lanthanum niobate (LaNbO4) in Cmc21, #36, (110)-oriented surface, 7.6 Å thick film
functional: SCAN+rVV10
conduction band minimum below the vacuum level: 2.05 eV

ordered Mg0.5Hg0.5Se (110) surface in I-42d, #122, 6.4 Å thick film
functional: DFT (r2SCAN)
conduction band minimum below the vacuum level: 3.99 eV

CdTe in Pnma, (010) surface, 9.5 Å film
functional: sX-LDA
conduction band minimum below the vacuum level: 3.75 eV
experimental value: CdTe (F-43m): electron affinity 4.28 eV (p-type)

MgInBr3 (010) surface in Pnma, #62, 3.9 Å thick film
functional: SOGGA
conduction band minimum below the vacuum level: 2.64 eV

CaMnCl6, neutral Mn antisite on the Cl site in a sheet, simulation box of 32 atoms
functional: HISS
remark: doubtful: a label or description may not fit the structure that was computed
conduction band minimum below the vacuum level: 6.77 eV

Ra2TeH2, (101)-cut slab, around 8 Å in thickness, indices relative to the ordered structure's axes, outermost H exchanged for Cl
functional: DFT (r2SCAN)
conduction band minimum below the vacuum level: 0.90 eV

HgZn2S3 in R3m, (11-20) surface, 5.8 Å film
functional: hybrid DFT (HSE06)
conduction band minimum below the vacuum level: 3.68 eV

LaPbSbO6 (11-20) surface in P312, #149, 8.2 Å thick film
functional: HISS
conduction band minimum below the vacuum level: 4.59 eV

RbBeCl3 (010) surface in Cmc21, #36, 20.6 Å thick film
functional: HSE12s
conduction band minimum below the vacuum level: 1.37 eV

AgBi2S3F in P21/m, (010) surface, 9.8 Å film
functional: HSEsol+SOC
conduction band minimum below the vacuum level: 3.97 eV

BeCdSe2 (100) surface in Pna21, #33, 6.7 Å thick film
functional: hybrid DFT (HSE06)
conduction band minimum below the vacuum level: 3.45 eV

CsAgTeCl6 (11-20) surface in P312, #149, 3.5 Å thick film
functional: DFT (LDA)
conduction band minimum below the vacuum level: 5.82 eV

SrMnZrN3 (010) surface in P21/m, #11, 9.9 Å thick film
functional: HISS
remark: doubtful: this k-mesh is coarse for a metal
conduction band minimum below the vacuum level: 2.41 eV

calcium tungstate (CaWO4) in I41/a, #88, (101)-oriented surface, 14.2 Å thick film
functional: HISS
conduction band minimum below the vacuum level: 1.27 eV

MgMn2F6 in R-3, (10-11) surface, 9.2 Å film
functional: SCAN+rVV10
conduction band minimum below the vacuum level: 3.09 eV

BaCaCdAs2 in Cmc21, (010) surface, 8.8 Å film
functional: r2SCAN+D3(BJ)-ATM
conduction band minimum below the vacuum level: 1.68 eV

MgCu2SiSe3Te (010) surface in Cm, #8, 12.2 Å thick film
functional: PBEsol+U
conduction band minimum below the vacuum level: 3.92 eV

AuNbS3 in P21/m, #11, nanosheet, 2L
functional: r2SCAN+rVV10
conduction band minimum below the vacuum level: 5.54 eV

Cd2SSe in Pmmn, (100) surface, 7.8 Å film
functional: DFT (PBEsol)
conduction band minimum below the vacuum level: 4.98 eV

Ga2SSeTe (010) surface in Cc, #9, 10.3 Å thick film
functional: DFT (r2SCAN)
conduction band minimum below the vacuum level: 4.27 eV

Sr2CaP4 in Fdd2, (010) surface, 12.8 Å film
functional: hybrid DFT (HSE06)
conduction band minimum below the vacuum level: 2.01 eV

ordered Hf0.75Ti0.25S2 in R-3m, #166, nanosheet, 2L
functional: r2SCAN+D3(BJ)
conduction band minimum below the vacuum level: 5.59 eV

InGa5TeSe5, neutral In antisite on the Ga site (site 1 of 5) in a sheet, simulation box of 36 atoms
functional: DFT (PBEsol)
remark: doubtful
conduction band minimum below the vacuum level: 3.96 eV

Li2HfCl6, Br substituting for Cl in a sheet, 1 in 24
functional: DFT (PBEsol)
conduction band minimum below the vacuum level: 3.80 eV